Calculated properties

Task: estimate the HSE06 result for monoclinic ordered Sc2Se1.5S0.5Te (space group C2) (under biaxial strain of -1% in the (010) plane).
Answer: V/N 26.2 Å³ per atom

Q: What does r2SCAN give for tetragonal Zn4WTi (space group P4/mmm)?
A: The mean density of states in a window of roughly ±0.2 eV centred on EF is 0.349 states/eV per atom, the orientationally averaged unscreened plasma frequency is 4.486 eV, the intraband plasma energy for polarisation parallel to the basal plane is 5.143 eV, the c-axis Drude plasma frequency is 2.734 eV, the orientation-averaged ρλ product is 15.87 10⁻¹⁶ Ω m² and the ρλ perpendicular to the c-axis is 12.17 10⁻¹⁶ Ω m².

Task: estimate the PBEsol result for rhombohedral Al2GaBP4 (space group R3m).
Answer: enthalpy of formation -0.31 eV/atom

Task: estimate the vdW-DF-C09 result for TaCu2 (space group I4/mmm).
Answer: softest optical mode frequency at q = 0 (negative if unstable) 144.7 cm^-1